At the ωB97M(2)//PBE0-D3(BJ) level, the gas-phase reaction LaCp2(vinyl) → LaCp2 + vinyl (remark: not checked against measurements) shows a bond dissociation enthalpy, ΔH_298 of 330.8 kJ mol⁻¹.
At the ωB97M(2)//PBE0-D3(BJ) level, the gas-phase reaction SnH2(NMe2)2 → SnH(NMe2)2 + H shows a bond dissociation enthalpy, ΔH_298 of 296.5 kJ mol⁻¹.
At the PBE0-D3(BJ) level, the gas-phase reaction TeMe(vinyl) → TeMe + vinyl (remark: not checked against measurements; spin-orbit coupling is treated only roughly) shows a bond dissociation enthalpy, ΔH_298 of 257.4 kJ mol⁻¹ and a reaction entropy at 298 K and 1 bar of 165 J/(mol K).
At the r2SCAN-D4//PBE0-D3(BJ) level, the gas-phase reaction Ga(NEt2) → Ga + NEt2 (remark: not checked against measurements) shows a bond dissociation enthalpy, ΔH_298 of 288.7 kJ mol⁻¹.
According to ωB97M-V//PBE0-D3(BJ), the gas-phase reaction NbHCl4 → NbCl4 + H (remark: not checked against measurements) has a bond dissociation enthalpy, ΔH_298 of 181.3 kJ mol⁻¹, a ΔG (298 K, 1 bar) of 146 kJ mol⁻¹, a ΔG (500 K, 1 bar) of 123 kJ mol⁻¹ and a ΔG (700 K, 1 bar) of 100 kJ mol⁻¹.
At the CCSD(T)//PBE0-D3(BJ) level, the gas-phase reaction BCl(NH2)2 → B(NH2)2 + Cl (remark: not checked against measurements) shows a bond dissociation enthalpy, ΔH_298 of 512.4 kJ mol⁻¹.
At the ωB97M(2)//PBE0-D3(BJ) level, the gas-phase reaction Zn(thd)2 → Zn(thd) + thd (thd: 2,2,6,6-tetramethyl-3,5-heptanedionato) (remark: not checked against measurements) shows a bond dissociation enthalpy, ΔH_298 of 431.3 kJ mol⁻¹.
According to ωB97M(2)//PBE0-D3(BJ), the gas-phase reaction Si(NMe2)3(acac) → Si(NMe2)2(acac) + NMe2 (acac: acetylacetonato) (remark: not checked against measurements) has a bond dissociation enthalpy, ΔH_298 of 212.3 kJ mol⁻¹.
At the r2SCAN-D4//PBE0-D3(BJ) level, the gas-phase reaction Ag(hfac)(PEt3) → Ag(hfac) + PEt3 (hfac: hexafluoroacetylacetonato) (remark: not checked against measurements) shows a bond dissociation enthalpy, ΔH_298 of 201.9 kJ mol⁻¹.
According to PBE0-D3(BJ), the gas-phase reaction Sb(vinyl)3 → Sb(vinyl)2 + vinyl (remark: not checked against measurements) has a bond dissociation enthalpy, ΔH_298 of 256.5 kJ mol⁻¹ and a reaction entropy at 298 K and 1 bar of 168 J/(mol K).
According to CCSD(T)//PBE0-D3(BJ), the gas-phase reaction SMe2 → SMe + Me (remark: not checked against measurements) has a bond dissociation enthalpy, ΔH_298 of 300.2 kJ mol⁻¹.
At the PBE0-D3(BJ) level, the gas-phase reaction MgCp(OH) → MgCp + OH (remark: not checked against measurements) shows a bond dissociation enthalpy, ΔH_298 of 430.9 kJ mol⁻¹ and a reaction entropy at 298 K and 1 bar of 119 J/(mol K).
According to ωB97M-V//PBE0-D3(BJ), the gas-phase reaction Cu(acac)(thf) → Cu(acac) + THF (acac: acetylacetonato, thf: tetrahydrofuran) (remark: this method missed its lab check) has a bond dissociation enthalpy, ΔH_298 of 81.3 kJ mol⁻¹, a ΔG (298 K, 1 bar) of 36 kJ mol⁻¹, a ΔG (500 K, 1 bar) of 2 kJ mol⁻¹ and a ΔG (700 K, 1 bar) of -31 kJ mol⁻¹.
According to ωB97M-V//PBE0-D3(BJ), the gas-phase reaction ReBr6 → ReBr5 + Br (remark: unsure, as CCSD(T) disagrees; spin-orbit coupling is treated only roughly) has a bond dissociation enthalpy, ΔH_298 of 9.0 kJ mol⁻¹, a ΔG (298 K, 1 bar) of -32 kJ mol⁻¹, a ΔG (500 K, 1 bar) of -61 kJ mol⁻¹ and a ΔG (700 K, 1 bar) of -89 kJ mol⁻¹.
According to ωB97M-V//PBE0-D3(BJ), the gas-phase reaction Mo(iPrCp)2H2 → Mo(iPrCp)2H + H (remark: not checked against measurements) has a bond dissociation enthalpy, ΔH_298 of 276.3 kJ mol⁻¹, a ΔG (298 K, 1 bar) of 239 kJ mol⁻¹, a ΔG (500 K, 1 bar) of 214 kJ mol⁻¹ and a ΔG (700 K, 1 bar) of 188 kJ mol⁻¹.
According to r2SCAN-D4//PBE0-D3(BJ), the gas-phase reaction BCl2(OH) → BCl(OH) + Cl (remark: not checked against measurements) has a bond dissociation enthalpy, ΔH_298 of 488.8 kJ mol⁻¹.
At the ωB97M-V//PBE0-D3(BJ) level, the gas-phase reaction SiMe(NH2)3 → SiMe(NH2)2 + NH2 (remark: not checked against measurements) shows a bond dissociation enthalpy, ΔH_298 of 474.5 kJ mol⁻¹, a ΔG (298 K, 1 bar) of 420 kJ mol⁻¹, a ΔG (500 K, 1 bar) of 383 kJ mol⁻¹ and a ΔG (700 K, 1 bar) of 348 kJ mol⁻¹.
According to CCSD(T)//PBE0-D3(BJ), the gas-phase reaction Ti(NMe2)(OH)3 → Ti(NMe2)(OH)2 + OH (remark: not checked against measurements) has a bond dissociation enthalpy, ΔH_298 of 449.9 kJ mol⁻¹.
According to ωB97M-V//PBE0-D3(BJ), the gas-phase reaction SiF4(PH3) → SiF4 + PH3 (remark: not checked against measurements; a ligand is only loosely held) has a bond dissociation enthalpy, ΔH_298 of 4.0 kJ mol⁻¹, a ΔG (298 K, 1 bar) of -24 kJ mol⁻¹, a ΔG (500 K, 1 bar) of -46 kJ mol⁻¹ and a ΔG (700 K, 1 bar) of -69 kJ mol⁻¹.
According to ωB97M-V//PBE0-D3(BJ), the gas-phase reaction TiEt(OMe)3 → TiEt(OMe)2 + OMe (remark: not checked against measurements; unsure, as CCSD(T) disagrees) has a bond dissociation enthalpy, ΔH_298 of 410.2 kJ mol⁻¹, a ΔG (298 K, 1 bar) of 357 kJ mol⁻¹, a ΔG (500 K, 1 bar) of 319 kJ mol⁻¹ and a ΔG (700 K, 1 bar) of 280 kJ mol⁻¹.
According to ωB97M(2)//PBE0-D3(BJ), the gas-phase reaction Sn(NMe2)4 → Sn(NMe2)3 + NMe2 (remark: not checked against measurements) has a bond dissociation enthalpy, ΔH_298 of 243.9 kJ mol⁻¹.
According to ωB97M(2)//PBE0-D3(BJ), the gas-phase reaction ZnF(OH) → Zn(OH) + F has a bond dissociation enthalpy, ΔH_298 of 510.2 kJ mol⁻¹.
At the r2SCAN-D4//PBE0-D3(BJ) level, the gas-phase reaction ZrCl3(OMe) → ZrCl2(OMe) + Cl (remark: not checked against measurements) shows a bond dissociation enthalpy, ΔH_298 of 488.9 kJ mol⁻¹.
At the r2SCAN-D4//PBE0-D3(BJ) level, the gas-phase reaction Zr(NMe2)2(OH)2 → Zr(NMe2)2(OH) + OH (remark: not checked against measurements) shows a bond dissociation enthalpy, ΔH_298 of 505.4 kJ mol⁻¹.